Simulation summary

With HSE06, we obtain for the W_Hf–Y_Hf complex in ordered Hf0.5Zr0.5O2 (Pc) (polar orthorhombic phase, Hf and Zr in alternate (001) planes, charge -1, spin 1, about C1 symmetry, nucleus: Zr with 7 O at 2.04 to 2.31 Å, 3.43 Å from the atom with the most spin) (remark: hardly checked against measurements for such a metal; the isotropic part is numerically unsure by about 3 MHz; the isotropic part lacks core polarization) an isotropic ⁹¹Zr hyperfine coupling a of -5.32 MHz. Calculations on Nb_Zr in monoclinic zirconia (P21/c) (charge 0, spin 1/2, about C1 symmetry, nucleus: Zr with 7 O at 2.04 to 2.28 Å, 3.32 Å from the atom with the most spin) with PBEsol on HSE06 geometries (remark: hardly checked against measurements for such a metal; the isotropic part is numerically unsure by about 3 MHz; the isotropic part lacks core polarization) yield an isotropic ⁹¹Zr hyperfine coupling a of -3.35 MHz.